{"compound": "a-SiO2 (4.1 OH/nm²)", "system": "RuO4 adsorbed on a full inhibitor layer of (dimethylamino)dimethyl(octyl)silane (bound by SiMe2(nOct)(NMe2) + H* → SiC10H23* + C2H7N; 2.8 per nm²), supercell area of 1.45 nm²", "method": "optB88-vdW//r²SCAN+rVV10", "remark": "not checked against measurements; one patch of a glass that a learned potential made; the slab has a lower form", "molecular adsorption energy (negative if bound) [eV]": -0.68}
{"compound": "bare W(110) surface", "system": "dicarbonyl(methylcyclopentadienyl)(nitrosyl)molybdenum adsorbed on a full inhibitor layer of aniline (bound by aniline → C6H6N* + ½ H2; 2.7 per nm²), less one molecule per cell,, supercell area of 1.48 nm²", "method": "rev-vdW-DF2//r²SCAN+rVV10", "remark": "not checked against measurements", "molecular adsorption energy (negative if bound) [eV]": -0.91}